Calculated properties

crystal & space group & method & result \\
\hline
tetragonal Ga3Ag4Sr2Ge & P-4m2, No. 115 & r²SCAN & nearest neighbours (Ag–Ga) 2.59 Å; nearest neighbours (Ag–Ge) 2.67 Å; nearest neighbours (Sr–Ag) 3.43 Å \\
Y5GaAl2 & I4/mcm & r²SCAN & electrons per atom (filled shells, Al 3p) 2.5; band centre from the Fermi level (filled shells, Al 3p) -1.66 eV \\
tetragonal ZrY2As3 & I4/mmm, No. 139 & r²SCAN & reflectance (450 nm) 39 %; reflectance (550 nm) 36 %; reflectance (633 nm) 33 %; reflectance (650 nm) 33 % \\
orthorhombic CuBi2SbS5 & Cmc21, No. 36 & r²SCAN & mean electron mass 0.46 m_e \\
trigonal W2CrCsO8 & P-3m1, No. 164 & r2SCAN+U & hole mass (in the ab plane) 3.3 m_e \\
orthorhombic InCu3La4 & Pmm2, No. 25 & r²SCAN & resistivity times mean free path along worst axis 31.4 ×10⁻¹⁶ Ω m² \\
monoclinic Sr6Ge2NS & P21/c, No. 14 & r2SCAN+rVV10 & nearest neighbours (Sr–N) 2.59 Å; nearest neighbours (Sr–S) 2.91 Å; nearest neighbours (Sr–Ge) 3.20 Å \\
triclinic MnPO3F·2H2O & P-1, No. 2 & r2SCAN+U+rVV10 & elastic constant (C24) 0.5 GPa; elastic constant (C25) -4.4 GPa; elastic constant (C26) -4.4 GPa; elastic constant (C34) 8.6 GPa; elastic constant (C35) -3.9 GPa; elastic constant (C36) 5.9 GPa \\
rhombohedral Ni & R-3m, No. 166 & r²SCAN & resistivity times mean free path along worst axis 9.09 ×10⁻¹⁶ Ω m²; spin polarisation of current 40 % \\
tetragonal Ir2MnNb & P4/mmm, No. 123 & r²SCAN & absorption of a small sphere in water (400 to 700 nm) 7.4 μm²/μm³; absorption of a small sphere in water (700 to 1350 nm) 3.6 μm²/μm³ \\
PtIn3Ga & C2/m & r²SCAN & width of hyperbolic range 0.00 eV; mean interband ε2 from 800 to 2500 nm 60 \\
trigonal V3TaC2As2 & P3m1, No. 156 & r²SCAN & width of hyperbolic range 0.00 eV; mean interband ε2 from 800 to 2500 nm 40 \\
monoclinic In2Pd2Y & P21/m, No. 11 & r²SCAN & states at the Fermi level 0.35 per eV per atom \\
triclinic C7H4N2F2 & P-1, No. 2 & r2SCAN+rVV10 & energy of formation -0.22 eV/atom \\
rhombohedral NpKCl6 & R-3, No. 148 & HSE & calculated band gap 2.65 eV \\
orthorhombic Pd13V3 & Amm2, No. 38 & r²SCAN & energy of formation -0.22 eV/atom \\
orthorhombic NiCo4 & Immm, No. 71 & r²SCAN & width of hyperbolic range 0.00 eV; mean interband ε2 from 800 to 2500 nm 37 \\
tetragonal Pt3PdBa2Sb4 & P-4m2, No. 115 & r²SCAN & states at the Fermi level 0.51 per eV per atom \\
trigonal RhSF & P3m1, No. 156 & r2SCAN+rVV10 shifted to the HSE06 gap & refractive index at long wavelengths 2.82; electronic permittivity 7.95; refractive index at 589 nm 3.11; birefringence at long wavelengths 0.782; birefringence at 589 nm 1.020; onset of direct absorption at 1 per μm 3.05 eV \\
tetragonal InMgBaGe2 & I-4m2, No. 119 & r²SCAN & energy of formation -0.50 eV/atom \\
orthorhombic Fe2GdBaO5 & Pmma, No. 51 & r2SCAN+U & bulk modulus 139 GPa \\
BaMn2V2O8 & R-3 & HSE & calculated band gap 3.48 eV \\
rhombohedral Au2PdCa4 & R-3m, No. 166 & r²SCAN & wavelength (dip in reflectance) 430 nm; reflectance (dip in reflectance) 47 % \\
orthorhombic CaSiN2 & Pna21, No. 33 & r²SCAN & elastic constant (C11) 200 GPa; elastic constant (C12) 165 GPa; elastic constant (C13) 35.0 GPa; elastic constant (C22) 281 GPa; elastic constant (C23) 131 GPa; elastic constant (C33) 269 GPa \\